| crystal | space group | functional | electron-phonon coupling constant λ |
|---|---|---|---|
| rhombohedral Ag1 B2 Li2 | R$\bar{3}$m, rhombohedral | linear response in PBEsol | 0.42 |